1. Pd3Pt5Se8 (P-4), temperature: 300, grain: 50, mass of: Pt, mass: 106.4: Boltzmann equation in r2SCAN, with Pt's mass set to 106.4 direction-averaged κ<sub>L</sub> (50 nm grains, 300 K, r²SCAN phonon BTE, one element's mass changed) 4.28 W/m·K